## hafnium zirconate (HfZrO4) (P21), substitutional La on the Zr site, chemically ordered alloy
HSE06 hybrid DFT results
distance from the La atom to its nearest neighbour, O (charge +1): 2.20 Å
displacement of the La atom from the lattice site (charge +1): 0.25 Å
distance from the La atom to its nearest neighbour, O (charge 0): 2.30 Å
displacement of the La atom from the lattice site (charge 0): 0.16 Å
distance from the La atom to its nearest neighbour, O (charge -1): 2.22 Å
displacement of the La atom from the lattice site (charge -1): 0.13 Å

## IGZO (ZnInGaO4) (R3m), substitutional La on the Zn site
r2SCAN meta-GGA results
distance from the La atom to its nearest neighbour, O (charge +1): 2.19 Å
displacement of the La atom from the lattice site (charge +1): 0.14 Å

## rhombohedral yttrium oxide fluoride, substitutional La on the Y site
DD-RSH-CAM results
remark: this charge state isn't settled
distance from the La atom to its nearest neighbour, O (charge -2): 2.37 Å
displacement of the La atom from the lattice site (charge -2): 0.11 Å

## α-gallia (R-3c), substitutional La on the Ga site
r2SCAN meta-GGA results
distance from the La atom to its nearest neighbour, O (charge +1): 2.18 Å
displacement of the La atom from the lattice site (charge +1): 0.52 Å
distance from the La atom to its nearest neighbour, O (charge 0): 2.18 Å
displacement of the La atom from the lattice site (charge 0): 0.51 Å

## hafnon (hafnium orthosilicate), substitutional La on the Hf site
r2SCAN meta-GGA results
remark: this charge state isn't settled
distance from the La atom to its nearest neighbour, O (charge +1): 2.23 Å
displacement of the La atom from the lattice site (charge +1): 0.24 Å